At the r2SCAN+rVV10 level, SmHgW2O8 in P-1 shows a bulk modulus of 60 GPa.